Simulation summary

HSE06 predicts that Sr2TaNO3 (space group Immm, orthorhombic) has a longest distance from N to its first shell of neighbours of 2.026 Å.

HSE06 predicts that Ti6CoCu (space group I4/mmm, tetragonal) has a density of states within about 0.2 eV of the Fermi level of 0.504 states/eV per atom, a shear modulus (Hill average) of 72.25 GPa, a Young's modulus (Hill average) of 185.2 GPa, an elastic constant C11 of 228.2 GPa, an elastic constant C12 of 89.85 GPa and an elastic constant C13 of 111.8 GPa.

PET-OMat-S (machine-learned potential) gives InGa4As3Sb2 (space group R3m, rhombohedral) a volume of 27 Å³ per atom.

HSE06+D3 gives GeBrF3 (space group Cmc2_1, orthorhombic) (under 3 GPa) a lattice constant a of 7.128 Å, a lattice constant b of 10.45 Å, a lattice constant c of 4.686 Å, a density of 3.986 g/cm³, a mean distance to the nearest neighbour of 1.800 Å and a mean distance from the Br site to its first shell of neighbours of 2.197 Å.